{"formula": "rhombohedral Sc2GaAlO6", "sg": "R3", "case": "neutral Al_i, 40-atom supercell", "xc": "LDA", "M_tot per cell [Bohr magnetons]": 0.932, "largest atomic spin magnetic moment [Bohr magnetons]": 0.200}
{"formula": "Ga4NP3", "sg": "P-4m2", "xc": "r2SCAN+D4", "theoretical largest gap near EF [eV]": 0.924, "theoretical HOMO-LUMO gap [eV]": 0.924}
{"formula": "cubic germanium telluride(100)", "case": "18.0 Å thick film", "xc": "LDA", "remark": "doubtful: the cells may differ in a second way, such as a distortion that only some of them made, so their differences needn't come from the stated change", "⟨dNN⟩ [Å]": 2.771, "film thickness t from the outermost nuclear positions [Å]": 14.67, "min. internuclear distance [Å]": 2.732}
{"formula": "tetragonal Ge4SnSiN8", "sg": "I-4", "xc": "GLLB-SC", "remark": "doubtful", "reciprocal of the direction-averaged inverse hole effective mass [mₑ]": 1.699}
{"formula": "rhombohedral ZnAl6", "sg": "R-3m", "xc": "r²SCAN", "D(E) averaged from about 0.4 eV below to about 0.4 eV above EF [states/eV per atom]": 0.341}
{"formula": "InGaAlAs3", "sg": "Cm", "case": "(010) surface, 8.3 Å film", "xc": "PBE+D3", "remark": "doubtful: it includes the strain energy of another functional's geometry", "surface formation energy [J/m²]": 0.75}
{"formula": "WSSe", "sg": "R3m", "case": "sheet, 1 layer", "xc": "GGA-PBE", "remark": "doubtful", "EA [eV]": 3.20}
{"formula": "trigonal CaZnO2", "sg": "P3m1", "case": "Cu_Ca (site 1 of 3), 1/12 substitution", "xc": "vdW-DF-C09", "M_tot per cell [Bohr magnetons]": 1, "largest atomic spin magnetic moment [Bohr magnetons]": 0.544}
{"formula": "orthorhombic Na2SrCdSb2", "sg": "Pmc2_1", "case": "neutral V_Cd, 24-atom supercell, referenced to the pure elements", "xc": "SevenNet-l3i5 (machine-learned potential)", "E_form [eV]": 0.95}
{"formula": "tetragonal SiGe5N8", "sg": "I-4", "xc": "GGA-PBEsol", "electron effective mass [mₑ]": 0.26}
{"formula": "trigonal Ni2GaAl2(11-20)", "sg": "P3m1", "case": "8.0 Å thick film", "xc": "LDA", "WF [eV]": 4.81}
{"formula": "monoclinic InVSe4", "sg": "P2/m", "xc": "GGA-PBEsol", "magnetic moment per atom [μB per atom]": 0.05}